| Crystal | Symmetry | Theory | Modulus of rigidity (G) [GPa] | Young's modulus E [GPa] | experiment |
|---|---|---|---|---|---|
| NaY$_{3}$SiS$_{7}$ | P6$_{3}$ | r2SCAN meta-GGA | 35 | 89 | - |
| TaNi | Cmcm | r2SCAN meta-GGA | 67 | 184 | - |
| La2InO2 | I4/mmm | r2SCAN+rVV10 | 33 | 83 | - |
| Zn$_{4}$S$_{3}$Cl$_{2}$ | I$\bar{4}$m2 | r2SCAN+rVV10 | 20 | 52 | - |
| MgGaS$_{2}$Cl | P$\bar{3}$m1 | r2SCAN+rVV10 | 20 | 51 | - |
| YSn$_{2}$O$_{3}$Cl | P4/nmm | r2SCAN+rVV10 | 38 | 92 | - |
| Sr3SnNb8O24 | C2 | r2SCAN meta-GGA | 52 | 134 | - |
| monoclinic titanium monoxide | - | r2SCAN+U | 110 | 274 | - |
| alpha-bismuth oxide | P2$_{1}$/c | r2SCAN meta-GGA | 30 | 77 | Bi2O3 (β (tetragonal)): Young's modulus 90 GPa (490 nm film on fused quartz, (021) oriented, nanoindentation) |
| Ag$_{5}$Al$_{3}$F$_{14}$ | P4/mnc | r2SCAN+D4 | 20 | 54 | - |
| BaLaPt4 | F-43m | r2SCAN meta-GGA | 45 | 122 | - |
| GdRuO$_{4}$ | C2/c | r2SCAN meta-GGA | 76 | 197 | - |
| sodium ditungstate | P2$_{1}$/c | r2SCAN meta-GGA | 27 | 68 | - |
| Cu2ZnSiS4 | C2/m | r2SCAN+rVV10 | 23.6 | 61.6 | - |
| Ca$_{2}$MgMoO$_{6}$ | P2$_{1}$/c | DFT (PBEsol) | 81 | 205 | - |
| zinc titanium nitride | Pm | r2SCAN+rVV10 | 57 | 152 | - |
| MgCdBe2Te4 | Pc | r2SCAN+rVV10 | 23 | 60 | - |
| cadmium silicon arsenide | Pna2$_{1}$ | r2SCAN meta-GGA | 34 | 88 | - |
| nickel perrhenate | P$\bar{3}$m1 | r2SCAN+U | 15 | 37 | - |
| K$_{3}$Ir$_{9}$In$_{3}$Sn$_{8}$ | R32 | r2SCAN meta-GGA | 22 | 56 | - |
| ScTiC | F-43m | DFT (PBEsol) | 66 | 165 | - |
| Cu$_{3}$AsSeS$_{3}$ | Cm | r2SCAN meta-GGA | 33 | 86 | - |
| Zr$_{3}$Ti$_{6}$SbO$_{20}$ | P1 | r2SCAN meta-GGA | 76 | 200 | - |
| Bi$_{2}$OSe$_{2}$ | P4/nmm | r2SCAN+rVV10 | 25 | 66 | - |